Q: What does GGA-PBEsol give for Cd substituting for In (12-fold site) in LaMnIn5 (space group P4/mmm) (1 in 20)?
A: The substitution energy is 0.19 eV.

Task: estimate the r²SCAN result for a neutral Rh-on-Ti antisite defect (Rh_Ti) in CoInRhTi (space group I-4m2, No. 119) (32 atoms per supercell, pure elements as reference).
Answer: formation energy 2.02 eV

Task: estimate the LDA result for a (100)-oriented surface of Ni3V (space group Pmmn, No. 59) (6.1 Å thin film).
Answer: density of states within about 0.2 eV of the Fermi level 0.682 states/eV per atom

Q: What does GGA-PBEsol give for a neutral Co vacancy (V_Co) in monoclinic double perovskite strontium cobalt tungstate (40-site supercell)?
A: The density of states within about 0.4 eV of the Fermi level is 0.258 states/eV per atom, the spin polarisation near the Fermi level is -66.78 %, the net spin moment of the cell is 7.045 μB and the largest spin moment on one atom is 2.745 μB.

Q: What does HSE06 give for a thin (001)-oriented layer of Sc2Te4Y (approximately 13 Å thick, indexed in the unit cell of the ordered structure)?
A: The calculated band gap is 0.00 eV.

Task: estimate the r²SCAN result for Li4SSe (space group P4/mmm, No. 123).
Answer: calculated widest gap near the Fermi level 3.416 eV and calculated gap between filled and empty levels 3.416 eV

Q: What does GGA-PBEsol give for BaH6MgSr (space group P3m1, No. 156)?
A: The hole mass (harmonic mean over directions) is 0.864 m_e, the shear modulus (Hill average) is 35.99 GPa, the Young's modulus (Hill average) is 85.23 GPa, the highest zone-centre vibration of the computed cell is 1245 cm⁻¹, the median energy of the optical transitions is 5.597 eV and the energy of mixing from Ba2MgH6 and Sr2MgH6 in the P-3m1 structure is 10.00 meV/atom.

Q: What does HSE06 give for a neutral Ge vacancy (V_Ge) (site 9 of 10) in Ge10SiSn (space group P3m1, No. 156) (48-site supercell) (remark: doubtful: the moment doesn't fit the electron count, so bands are partly filled on this k-mesh)?
A: The calculated gap between filled and empty levels is 0.000 eV, the net spin moment of the cell is 1 μB and the largest spin moment on one atom is 0.203 μB.

Q: What does rVV10 give for a neutral I-on-Br antisite defect (I_Br) in Au2BrI (space group Cmme, No. 67) (32 atoms per supercell, pure elements as reference)?
A: The formation energy is -0.01 eV.

Task: estimate the SG4 result for a (010)-oriented surface of AuInTe3Zr (space group Cmcm, No. 63) (7.5 Å thin film) (remark: doubtful: it includes the strain energy of another functional's geometry).
Answer: surface energy 0.11 J/m²

Q: What does GGA-PBEsol give for C3HfNbW (space group P3m1, No. 156)?
A: The density of states within about 0.4 eV of the Fermi level is 0.344 states/eV per atom.

Task: estimate the HSE06 result for a Fe-for-Ge substitution (Fe_Ge) in stannite-type copper zinc germanium sulfide (sublattice concentration 1/4) (remark: doubtful: it includes the strain energy of another functional's geometry).
Answer: substitution energy 0.46 eV

Q: What does r²SCAN give for Lu5ScSe4S4 (space group P1)?
A: The calculated band gap is 0.00 eV.

Task: estimate the HSE06 result for a Rh-for-P substitution (Rh_P) in silver thiophosphate (space group Pmn21, No. 31) (sublattice concentration 1/4).
Answer: lattice constant a 7.809 Å, lattice constant b 6.884 Å, lattice constant c 6.592 Å, mean distance from the doped site to its 4 nearest neighbours 2.192 Å and change in volume per atom 0.720 %

Task: estimate the r²SCAN result for Co2Ni2TiZn2Zr (space group P-4m2, No. 115).
Answer: volume 12.8 Å³ per atom

Q: What does HSEsol give for a (100)-oriented surface of HfSbTe (space group Immm, No. 71) (3.8 Å thin film) (remark: doubtful: this k-mesh is coarse for a metal)?
A: The electron affinity is 4.00 eV.

Q: What does r²SCAN give for InY8Zn2 (space group C2/m, No. 12)?
A: The density of states within about 0.4 eV of the Fermi level is 0.845 states/eV per atom.

Task: estimate the WC result for Pt2AuAg8 (space group C2/m) (remark: doubtful: it includes the strain energy of another functional's geometry).
Answer: formation energy 0.00 eV per atom

Q: What does rVV10 give for an As-for-S substitution (As_S) (site 1 of 4) in hexagonal zinc indium sulfide (space group P-3m1, No. 164) (sublattice concentration 1/24) (remark: doubtful: the moment doesn't fit the electron count, so bands are partly filled on this k-mesh)?
A: The net spin moment of the cell is 0.647 μB and the largest spin moment on one atom is 0.109 μB.

Q: What does PET-OMat-S (machine-learned potential) give for a neutral In-on-As antisite defect (In_As) (site 3 of 8) in Al3As8In5 (space group Pm, No. 6) (32 atoms per supercell, pure elements as reference)?
A: The formation energy is 2.29 eV.

Q: What does GGA-PBEsol give for a (001)-oriented surface of NbRu6Ti5 (space group Immm, No. 71) (13.0 Å thin film)?
A: The work function is 4.55 eV.

Q: What does r²SCAN+D3(BJ)-ATM give for a neutral Cu-on-Bi antisite defect (Cu_Bi) in BaBiCuTe3 (space group P-1, No. 2) (36-site supercell)?
A: The calculated widest gap near the Fermi level is 1.056 eV and the calculated gap between filled and empty levels is 0.000 eV.

Q: What does optPBE-vdW give for a (110)-oriented surface of GeSc5Te4 (space group I4/m, No. 87) (12.9 Å thin film)?
A: The calculated band gap is 0.00 eV.

Task: estimate the GGA-PBEsol result for Fe3Pt4Ni2 (space group C2/m) (remark: without LO-TO splitting).
Answer: highest zone-center phonon 248 cm⁻¹